Computed values

1. CaAl2Si2-type BaMg₂As₂ (P3̄m1, #164), native arsenic interstitial (Asᵢ): HSE06 (remark: further charges may be stable) trap level Et − Ev (0/1−) 1.17 eV, trap depth Ec − Et (0/1−) 0.50 eV
2. CuPt-ordered In₂AsP, phosphorus on the indium site (P_In), Wyckoff position 3a (0, 0, 0): DD-RSH-CAM trap level Et − Ev (2+/1+) 0.85 eV, trap depth Ec − Et (2+/1+) 0.02 eV, trap level Et − Ev (1+/0) 0.87 eV, trap depth Ec − Et (1+/0) 0.00 eV